Q: What does r²SCAN give for CdInPSe (space group R3m)?
A: The lowest zone-center optical phonon frequency (negative if imaginary) is 43.08 1/cm, the average lattice thermal conductivity at 300 K is 10.78 W/(m K), the lattice thermal conductivity κ_⊥ (normal to c) at 300 K is 10.86 W/(m K) and the isotropic average of the lattice thermal conductivity tensor at 300 K in the absence of isotopic disorder is 10.98 W/(m K).

Task: estimate the PET-MAD-S 1.6 (machine-learned potential) result for ZrTiMo2Si4 (space group Pm) (remark: doubtful: it relaxed to a cell whose proportions differ from the given one's by over 8%).
Answer: lowest zone-center optical phonon frequency (negative if imaginary) 159.1 1/cm

Task: estimate the GGA-PBEsol result for MgLaNiSi2 (space group I-4m2).
Answer: lowest zone-center optical phonon frequency (negative if imaginary) 131.4 1/cm, phonon resistivity ρ_ph perpendicular to c at T = 300 K 14.98 uOhm cm, c-axis ρ_e-ph at 300 K 23.38 uOhm cm, EPC constant λ 0.194 and electron MFP at 300 K 13.28 nm

Task: estimate the GGA-PBEsol result for La2AuGe (space group Fm-3m).
Answer: lowest zone-center optical phonon frequency (negative if imaginary) 44.42 1/cm

Q: What does PET-OMAD-S (machine-learned potential) give for LuMoO4Br (space group P-1) (-0.8% uniaxial strain parallel to [001])?
A: The lowest zone-center optical phonon frequency (negative if imaginary) is 50.98 1/cm.

Q: What does SevenNet-l3i5 (machine-learned potential) give for Sc2Ru3Ir (space group R-3m) (using the Sc2Fe3Ir cell parameters)?
A: The lowest zone-center optical phonon frequency (negative if imaginary) is 58.00 1/cm.

Q: What does HISS give for VCuZn6 (space group P4/mmm)?
A: The lowest zone-center optical phonon frequency (negative if imaginary) is 103.6 1/cm.

Task: estimate the GGA-PBEsol result for Ga (space group R-3m) (at p = 3 GPa).
Answer: lowest zone-center optical phonon frequency (negative if imaginary) 17.85 1/cm

Task: estimate the r²SCAN result for HgZn4Se2Te3 (space group R3m) (-1.2% uniaxial strain parallel to [11-20]).
Answer: lowest zone-center optical phonon frequency (negative if imaginary) 17.52 1/cm

Q: What does GGA-PBEsol give for Mn3GaN (space group Pm-3m) (remark: doubtful: the cells may be in different spin or electronic states, so their differences needn't come from the stated change)?
A: The lowest zone-center optical phonon frequency (negative if imaginary) is 180.5 1/cm.

Task: estimate the HSE result for A15 Cr3Si (ε_biax = -2.4% in the (110) plane).
Answer: lowest zone-center optical phonon frequency (negative if imaginary) 226.8 1/cm

Q: What does PET-MAD-S 1.6 (machine-learned potential) give for TaW2MoN4 (space group Pmm2)?
A: The lowest zone-center optical phonon frequency (negative if imaginary) is 87.95 1/cm.

Task: estimate the PET-MAD-S 1.6+D3(BJ) (machine-learned potential) result for AsTeCl (space group P63mc).
Answer: lowest zone-center optical phonon frequency (negative if imaginary) 27.78 1/cm

Task: estimate the N12 result for hexagonal WSi2 (space group P6222) (-0.8% uniaxial strain parallel to [11-20]).
Answer: lowest zone-center optical phonon frequency (negative if imaginary) 140.2 1/cm

Task: estimate the HSE result for rhombohedral KNbO3.
Answer: lowest zone-center optical phonon frequency (negative if imaginary) 183.9 1/cm

Q: What does LDA give for TaRhGe (space group F-43m)?
A: The lowest zone-center optical phonon frequency (negative if imaginary) is 185.9 1/cm.

Task: estimate the GGA-PBEsol result for Mg2ZnAs2 (space group P3m1) (ε_biax = -0.75% in the (0001) plane).
Answer: lowest zone-center optical phonon frequency (negative if imaginary) 93.16 1/cm, average lattice thermal conductivity at 300 K 2.189 W/(m K), lattice thermal conductivity κ_⊥ (normal to c) at 300 K 2.503 W/(m K), lattice thermal conductivity in the c direction at 300 K 1.561 W/(m K) and isotropic average of the lattice thermal conductivity tensor at 300 K in the absence of isotopic disorder 2.212 W/(m K)

Task: estimate the r²SCAN result for Nb2RuCu (space group P4/mmm).
Answer: lowest zone-center optical phonon frequency (negative if imaginary) 135.2 1/cm

Task: estimate the GGA-PBEsol result for Ag2SnPbBr6 (space group Cm) (+2% biaxial strain in the (001) plane, other dimensions held).
Answer: lowest zone-center optical phonon frequency (negative if imaginary) 17.51 1/cm, direction-averaged optical dielectric constant 4.550 and n_avg (long-wavelength limit, mean over directions) 2.133

Task: estimate the MACE-MPA-0 (machine-learned potential) result for V5Ge (space group Cmmm) (at p = 15 GPa).
Answer: lowest zone-center optical phonon frequency (negative if imaginary) 139.2 1/cm

Q: What does PET-OMAD-S (machine-learned potential) give for Sc3RuRh2Ga3 (space group P-62m)?
A: The lowest zone-center optical phonon frequency (negative if imaginary) is 93.31 1/cm.

Q: What does PET-OMat-S (machine-learned potential) give for Ge5C3 (space group Cm) (+2% biaxial strain in the (001) plane, other dimensions held)?
A: The lowest zone-center optical phonon frequency (negative if imaginary) is 82.65 1/cm.

Q: What does r2SCAN+D3(BJ) give for LuFClI (space group R3m)?
A: The lowest zone-center optical phonon frequency (negative if imaginary) is 81.17 1/cm.

Q: What does r²SCAN give for Mg4BiPN6 (space group Cm)?
A: The lowest zone-center optical phonon frequency (negative if imaginary) is 150.4 1/cm, the direction-averaged optical dielectric constant is 5.187 and the n_avg (long-wavelength limit, mean over directions) is 2.277.